Q: What does r²SCAN+rVV10 give for amorphous In0.84Sn0.16O1.58 (remark: a learned potential made the glass)?
A: The density ρ is 6.866 g/cm3, the Young's modulus of elasticity is 115.835 GPa, the cation coordination number (mean) is 5.750, the mean nearest-neighbour bond distance is 2.153 Å and the energy of formation ΔEf is -1.782 eV/atom.

Q: What does r²SCAN+rVV10 give for amorphous Si91Zr9 oxynitride with 39% N (remark: a learned potential made the glass; this method failed its lab check; its conductivities tend to be low)?
A: The Allen–Feldman thermal conductivity κAF at T = 100 K is 0.419 W m⁻¹ K⁻¹, the Allen–Feldman thermal conductivity κAF at T = 150 K is 0.625 W m⁻¹ K⁻¹, the Allen–Feldman thermal conductivity κAF at T = 200 K is 0.778 W m⁻¹ K⁻¹, the Allen–Feldman thermal conductivity κAF at T = 250 K is 0.893 W m⁻¹ K⁻¹, the Allen–Feldman thermal conductivity κAF at T = 400 K is 1.10 W m⁻¹ K⁻¹ and the Allen–Feldman thermal conductivity κAF at T = 500 K is 1.18 W m⁻¹ K⁻¹.

Task: estimate the r²SCAN+rVV10 result for amorphous Se0.5Ge0.3Te0.2 (remark: a learned potential made the glass).
Answer: high-frequency relative permittivity (ε∞) 8.14 and zero-frequency dielectric constant 12.7

Task: estimate the r²SCAN+rVV10 result for amorphous Ga0.25Ge0.4Se0.35 (remark: a learned potential made the glass; this method failed its lab check; its conductivities tend to be low).
Answer: Allen–Feldman thermal conductivity κAF at T = 600 K 0.300 W m⁻¹ K⁻¹